Computed values

BaNbBiO6 (space group P312)
functional: r²SCAN+D3(BJ)-ATM
formation energy from the elements: -2.27 eV atom⁻¹

PbZnSeTe (space group Cc)
functional: LDA
lowest zone-center optical phonon frequency (negative if imaginary): 31.21 cm⁻¹

AlCu (space group I41/amd)
functional: LDA
formation energy from the elements: -0.14 eV atom⁻¹
experiment: AlCu (η2, C2/m): formation enthalpy -39.9 kJ/mol

TaW2C2 (space group C2/m)
functional: SG4
density of states within about 0.4 eV of the Fermi energy: 0.389 states/eV per atom

Ti2GaC (space group R3m)
functional: GGA-PBEsol
formation energy from the elements: -0.81 eV atom⁻¹

ordered Mg0.75Cd0.25O (space group P-43m)
functional: GGA-PBEsol
hole effective mass (harmonic mean over directions): 1.469 m_0
Hill-averaged shear modulus GH: 36.95 GPa
VRH Young's modulus: 100.1 GPa
c11: 138.0 GPa
c12: 103.5 GPa

CsRbMg2P2 (space group P4mm)
functional: GGA-PBEsol
static εr: 11.6

LaPtZn (space group P-6m2)
functional: GGA-PBEsol
remark: without LO-TO splitting
maximum zone-center phonon frequency (no LO-TO splitting): 199 cm⁻¹

ordered Mg0.5Zn0.5S0.5Se0.5 (space group P-4m2)
functional: r²SCAN+D4
static εr: 7.7

Ag4IrCu (space group I422)
functional: PET-OMat-S (machine-learned potential)
lowest zone-center optical phonon frequency (negative if imaginary): 39.09 cm⁻¹

CsGeSbI6 (space group P312)
functional: LDA
remark: doubtful: it relaxed to a cell whose proportions differ from the given one's by over 8%
Debye temperature from elastic constants: 87.81 K

RbYSe2 (space group R-3m), in the RbScSe2 lattice
functional: HSE06+BSE
binding energy of the first direct exciton: 0.362 eV
lowest bright exciton energy: 2.886 eV
index of refraction n at a wavelength of 589 nm accounting for electron-hole attraction: 2.701

In2Al5P4As3 (space group R3m)
functional: GAM
hole effective mass (harmonic mean over directions): 0.282 m_0

ordered KI0.25Cl0.25Br0.5 (space group I-4), +2.25% isotropic strain within the (001) plane
functional: HSE
theoretical minimum direct energy gap: 4.986 eV

Ta6O (space group C2/m), pressure: 5 GPa
functional: BEEF-vdW
theoretical energy band gap: 0.00 eV

HfTi2Fe2OsAl6 (space group Cm)
functional: r²SCAN
mean atomic volume: 14.1 Å3/atom

In4NP3 (space group R3m)
functional: HSEsol
mean atomic volume: 22.4 Å3/atom

ordered ZnS0.25Te0.75 (space group Amm2)
functional: GGA-PBEsol
formation energy from the elements: -0.46 eV atom⁻¹

Te3SeO8 (space group Ama2)
functional: PBEsol+D3(BJ)
remark: doubtful
hole effective mass (harmonic mean over directions): 1.434 m_0

Cd3Al3Bi3SeS2 (space group Cm)
functional: PET-OMat-S (machine-learned potential)
lowest zone-center optical phonon frequency (negative if imaginary): 35.71 cm⁻¹

TiSn3SSe7 (space group P3m1)
functional: rVV10
c44: 8.95 GPa
Poisson's ratio from the Hill-averaged bulk and shear moduli: 0.281

LaFClI (space group R3m)
functional: HSE06+D3(BJ)
theoretical minimum direct energy gap: 4.161 eV

TaIr5 (space group Cmmm), +1.5% isotropic strain within the (001) plane
functional: r²SCAN+rVV10+SOC
theoretical energy band gap: 0.00 eV

CaAl2O4 (monocalcium aluminate) (space group P21/m)
functional: HSE
theoretical minimum direct energy gap: 6.913 eV

hexagonal tungsten disilicide (space group P6222), +0.5% uniaxial deformation along [1-100]
functional: HSE
theoretical energy band gap: 0.45 eV
experiment: WSi2 (hexagonal, P6222): band gap 0.4 eV (film, resistivity vs temperature)

Cs2NaAlF6 (space group Fm-3m)
functional: GGA-PBEsol
lowest zone-center optical phonon frequency (negative if imaginary): 83.42 cm⁻¹

In2SnSe5 (space group P1)
functional: HSE
theoretical energy band gap: 1.82 eV

InB3N3P (space group R3m)
functional: GGA-PBEsol
mean atomic volume: 9.5 Å3/atom

ordered CsLiCdTe1.5Se0.5 (space group C2)
functional: r²SCAN
lattice parameter a: 6.510 Å
unit-cell edge length b: 15.64 Å
cell length c: 6.512 Å
calculated density: 4.840 g/cc
mean NN distance: 2.977 Å
conventional unit cell angle β: 90.42 deg

MgTiO3 (space group C2/m)
functional: evGW@r²SCAN
theoretical energy band gap: 7.45 eV
experiment: MgTiO3 (R-3): band gap 3.7 eV (298 K)

SrAgSi3 (space group I4mm), +2.4% (110) biaxial strain, out-of-plane dimension fixed
functional: GGA-PBEsol
density of states within about 0.2 eV of the Fermi energy: 0.241 states/eV per atom
E_strained − E_unstrained: 11.74 meV atom⁻¹
mean in-plane stress σ∥ (positive = tensile): 3.864 GPa

La4N2S3 (space group C2/c), -3% uniaxial deformation along [010]
functional: GGA-PBEsol
lowest zone-center optical phonon frequency (negative if imaginary): 71.53 cm⁻¹
ε∞ (isotropic average): 7.275
directionally averaged long-wavelength refractive index: 2.697